{"formula": "orthorhombic Y2PdZnAl4", "sg": "Amm2", "xc": "AM05", "calculated band gap Eg [eV]": 0.00}
{"formula": "rhombohedral Sn3Si11", "sg": "R3m", "xc": "r2SCAN meta-GGA", "lowest zone-centre optic mode frequency (negative when imaginary) [1/cm]": 42.74, "direction-averaged lattice contribution to the thermal conductivity at 300 K [W/mK]": 44.44, "lattice contribution to the thermal conductivity normal to the c axis at 300 K [W/mK]": 53.72, "lattice contribution to the c-axis thermal conductivity at 300 K [W/mK]": 25.87, "isotropic average of the lattice thermal conductivity tensor at 300 K in the absence of isotopic disorder [W/mK]": 50.66}
{"formula": "trigonal La2CN2O2", "sg": "P-3m1", "xc": "PET-MAD-S 1.6 (machine-learned potential)", "c44 [GPa]": 8.36, "Poisson's ratio (Voigt–Reuss–Hill average)": 0.405}
{"formula": "rhombohedral Zr3S2Se4", "sg": "R3", "case": "+1% uniaxial strain along [0001]", "xc": "r2SCAN+D3(BJ)", "total energy per atom referenced to zero strain [meV/atom]": 0.262, "uniaxial stress (+ tensile, − compressive) [GPa]": 0.334}